Calculated properties

r2SCAN gives BaNd2In2O7 (space group P42/mnm, tetragonal) (at 300 K) a phonon frequency below which 50% of the heat is carried for a grain size of 100 nm of 57 1/cm and a phonon frequency below which 90% of the heat is carried for a grain size of 100 nm of 228 1/cm.
r2SCAN gives LaTiTaO6 (space group C2, monoclinic) (remark: signs depend on the cell's orientation) a lattice contribution to the linear electro-optic coefficient r43 of -1.24 pm/V, a lattice contribution to the linear electro-optic coefficient r12 of -0.89 pm/V, a lattice contribution to the linear electro-optic coefficient r32 of -0.60 pm/V, a lattice contribution to the linear electro-optic coefficient r52 of 0.61 pm/V, a lattice contribution to the linear electro-optic coefficient r41 of 0.55 pm/V and a lattice contribution to the linear electro-optic coefficient r22 of 0.39 pm/V.
r2SCAN + SOC gives Cu2ZnSiTe2Se2 (space group C2, monoclinic) (remark: The undoped crystal's own electrons and holes change the coefficient by 10 μV/K or more up to 10¹⁸ per cm³ at 600 K and up to 10¹⁹ at 900 K, and the second set's often at heavier doping and lower temperature too. Those values, of which some even have their sign reversed, hang on the gap, and on giving electrons and holes the same relaxation time. r2SCAN usually makes a gap too narrow. HSE06 gives these bands a gap of 1.24 eV) an intrinsic conductivity per unit relaxation time (σ/τ) along the best-conducting principal axis at T = 600 K of 0.0083 ×10¹⁸ per Ω m s, an intrinsic conductivity per unit relaxation time (σ/τ) along the best-conducting principal axis at T = 900 K of 0.14 ×10¹⁸ per Ω m s, an undoped σ/τ along the second-best conducting axis at 600 K of 0.0080 ×10¹⁸ per Ω m s, an undoped σ/τ along the second-best conducting axis at 900 K of 0.14 ×10¹⁸ per Ω m s, an intrinsic conductivity per relaxation time σ/τ at 600 K along the least conductive axis of 0.0073 ×10¹⁸ per Ω m s and an intrinsic conductivity per relaxation time σ/τ at 900 K along the least conductive axis of 0.12 ×10¹⁸ per Ω m s.
r2SCAN + SOC gives conduction-band electrons in BaSr4O5 (space group C2/m, monoclinic) a Seebeck coefficient (1e+18 cm⁻³ doping, 300 K) of -500 μV K⁻¹, a Seebeck coefficient (1e+19 cm⁻³ doping, 300 K) of -308 μV K⁻¹, a Seebeck coefficient (1e+20 cm⁻³ doping, 300 K) of -140 μV K⁻¹ and a Seebeck coefficient (1e+21 cm⁻³ doping, 300 K) of -39 μV K⁻¹.
r2SCAN + SOC predicts that electrons in Nd2O2Te (space group I4/mmm) has a Seebeck coefficient (1e+18 cm⁻³ doping, 600 K) of -766 μV K⁻¹, a Seebeck coefficient (1e+19 cm⁻³ doping, 600 K) of -568 μV K⁻¹, a Seebeck coefficient (1e+20 cm⁻³ doping, 600 K) of -369 μV K⁻¹ and a Seebeck coefficient (1e+21 cm⁻³ doping, 600 K) of -162 μV K⁻¹.
HSE06 + SOC gives conduction-band electrons in arsenopyrite-type RhSb2 a largest ratio of power factor to scattering time at 300 K of 24 ×10¹⁰ W/(m K² s), a largest ratio of power factor to scattering time at 600 K of 66 ×10¹⁰ W/(m K² s) and a largest ratio of power factor to scattering time at 900 K of 100 ×10¹⁰ W/(m K² s).
r2SCAN predicts that half-Heusler ThNiSn (at 300 K) has a lattice component of thermal conductivity (κl) of 6.6 W/m·K, a lattice thermal conductivity without isotope scattering of 6.7 W/m·K, a κph with boundary scattering for 100 nm grains of 4.7 W/m·K, a phonon thermal diffusivity of 3.8 mm²/s, a volumetric specific heat at constant volume of 1.71 MJ/(m³ K) and an anharmonic phonon linewidth as a percentage of phonon frequency (weighted by heat capacity) of 1.2.
HSE06 + SOC predicts that positive charge carriers (holes) in Sr4Al6WO16 (space group I-43m, cubic) has a Seebeck coefficient (1e+18 cm⁻³ doping, 300 K) of 576 μV K⁻¹, a Seebeck coefficient (1e+19 cm⁻³ doping, 300 K) of 379 μV K⁻¹, a Seebeck coefficient (1e+20 cm⁻³ doping, 300 K) of 192 μV K⁻¹ and a Seebeck coefficient (1e+21 cm⁻³ doping, 300 K) of 58 μV K⁻¹.